First-principles data

Task: estimate the MACE-MPA-0 (machine-learned potential) result for La3CBi (space group Pm-3m).
Answer: volume 27.6 Å³ per atom

Q: What does SCAN+rVV10 give for Hf4Ti2Si3Ge (space group Amm2)?
A: The volume is 17.0 Å³ per atom.